Calculated properties

Within r2SCAN, the B1 HfN(001) surface (thickness t = 4.5 Å) is found to have a surface energy of 1.68 J m⁻². Within PBEsol, the TaNbW2O8(010) surface (Cmm2) (thickness t = 10.5 Å) is found to have a surface energy of 1.53 J m⁻².